Simulation summary

[RPBE ΔSCF on r2SCAN+rVV10 geometries] bare (0001)-oriented ruthenium surface, surface Ru atom (bonded to 9 Ru, and to Cl of the adsorbate; level with the adsorbate-free surface's top heavy atom; one of 6 alike) beside intact adsorbed ZrCl4, θ = 0.99 nm⁻² (remark: its lab check passed, but had no case like this): Ru 3d5/2 core-level binding energy (CLBE, Fermi-level reference, aligned to one measured peak) = 279.69 eV, Ru 3d5/2 chemical shift referenced to the substrate's own Ru 3d5/2 line = -0.31 eV